compound, system, method, remark, Ta 4f7/2 core-level binding energy relative to EF (calibrated against one experimental peak) [eV]
(2×2)-O_fcc/Ir(111) at θ_O = 0.25, "Ta atom (bonded to 5 Cl, and to O of the surface) of intact adsorbed TaCl5, coverage 0.98 per nm²", r²SCAN ΔSCF on r²SCAN+rVV10 geometries, "its lab check passed, but had no case like this; its calibration, in a metal, may not carry over; at best metastable, as a reacted form is lower; a bond of the surface opens; less sure for a transition metal in a compound", 24.90